{"formula": "LiMgNiH6", "sg": "F-43m", "xc": "DFT-r2SCAN", "contribution of hydrogen s orbitals to the density of states at the Fermi level [per eV per atom of any kind]": 0.106}
{"formula": "cubic LiZrRuH₆", "sg": "F-43m", "xc": "DFT-r2SCAN", "contribution of hydrogen s orbitals to the density of states at the Fermi level [per eV per atom of any kind]": 0.035}